DFT results

[CHGNet 0.3.0 (machine-learned potential)] tetragonal NaYAsBr (P4/mmm), -2% isotropic strain within the (001) plane: lowest zone-center optical phonon frequency (negative if imaginary) = 40.07 1/cm
[PBEsol] rhombohedral ScInAl₂S₆ (R3): lowest zone-center optical phonon frequency (negative if imaginary) = 94.85 1/cm, average high-frequency dielectric constant = 8.383, mean long-wavelength refractive index = 2.895, ne − no = -0.009
[PBE+D3(BJ)] trigonal WMoS₃Te (P3m1), -1.5% isotropic strain within the (0001) plane: lowest zone-center optical phonon frequency (negative if imaginary) = 35.89 1/cm
[Tersoff (force field)] wurtzite GaAs, ε_[0001] = +2.4%, uniaxial: lowest zone-center optical phonon frequency (negative if imaginary) = 90.67 1/cm
[PBE] rhombohedral AlIn₂GaO₆ (R3), using the ScIn₂GaO₆ cell parameters: lowest zone-center optical phonon frequency (negative if imaginary) = 103.8 1/cm
[PBE] orthorhombic NbVN₂ (Pmm2), +1.6% biaxial strain parallel to (001), zero out-of-plane strain: lowest zone-center optical phonon frequency (negative if imaginary) = 249.0 1/cm
[MACE-MPA-0 (machine-learned potential)] hexagonal VMoN₂ (P6̄m2), +1% isotropic strain within the (0001) plane: lowest zone-center optical phonon frequency (negative if imaginary) = 93.75 1/cm
[PET-OMAD-S (machine-learned potential)] SnSSe, 2D slab: lowest zone-center optical phonon frequency (negative if imaginary) = 135.0 1/cm
[PET-OMAD-S (machine-learned potential)] rhombohedral Sn₂Si₃Ge₅ (R3m): lowest zone-center optical phonon frequency (negative if imaginary) = 32.34 1/cm
[PBEsol] trigonal MgZnO₂ (P3m1), +1.5% isotropic strain within the (0001) plane: lowest zone-center optical phonon frequency (negative if imaginary) = 134.7 1/cm, average high-frequency dielectric constant = 3.848, mean long-wavelength refractive index = 1.962
[PET-OMAD-S (machine-learned potential)] ε-FeSi-type NiSi: lowest zone-center optical phonon frequency (negative if imaginary) = 116.9 1/cm
[PET-MAD-S 1.6 (machine-learned potential)] orthorhombic CaSbBr (Fdd2): lowest zone-center optical phonon frequency (negative if imaginary) = -45.35 1/cm
[PBE] cubic NaSn₂ (Fd3̄m): lowest zone-center optical phonon frequency (negative if imaginary) = -36.56 1/cm
[r2SCAN] trigonal CdZn₂Te₃ (P3m1): lowest zone-center optical phonon frequency (negative if imaginary) = 31.50 1/cm, average high-frequency dielectric constant = 7.809, mean long-wavelength refractive index = 2.795
[PBE] monoclinic Ge₃C (P2/m): lowest zone-center optical phonon frequency (negative if imaginary) = 54.81 1/cm
[SevenNet-l3i5 (machine-learned potential)] tetragonal InGaP₂ (P4̄m2), using the InGaAs₂ cell parameters: lowest zone-center optical phonon frequency (negative if imaginary) = 99.92 1/cm
[r²SCAN+D3(BJ)-ATM] β-InSe (P63/mmc): lowest zone-center optical phonon frequency (negative if imaginary) = 16.18 1/cm
[PET-MAD-S 1.6+D3(BJ) (machine-learned potential)] AlBNSb (P-6m2): lowest zone-center optical phonon frequency (negative if imaginary) = -200.2 1/cm
[PET-OMat-S (machine-learned potential)] orthorhombic MoSeO₄ (Cmmm) (remark: not the ground state): lowest zone-center optical phonon frequency (negative if imaginary) = -228.3 1/cm
[PET-OMAD-S (machine-learned potential)] orthorhombic KScSTe (Pmm2): lowest zone-center optical phonon frequency (negative if imaginary) = 27.74 1/cm
[PBE] rhombohedral TiSn₃S₈ (R3̄m), using the ZrSn₃S₈ cell parameters: lowest zone-center optical phonon frequency (negative if imaginary) = -88.95 1/cm
[RPBE] trigonal CdHgSSe (P3m1): lowest zone-center optical phonon frequency (negative if imaginary) = 28.31 1/cm
[PET-MAD-S 1.6+D3(BJ) (machine-learned potential)] monoclinic Hf₄SSe₆Te (Pm): lowest zone-center optical phonon frequency (negative if imaginary) = 19.06 1/cm
[vdW-DF-C09] hexagonal Li₃Bi (P6₃/mmc), ε_[112̄0] = +2.4%, uniaxial: lowest zone-center optical phonon frequency (negative if imaginary) = 35.50 1/cm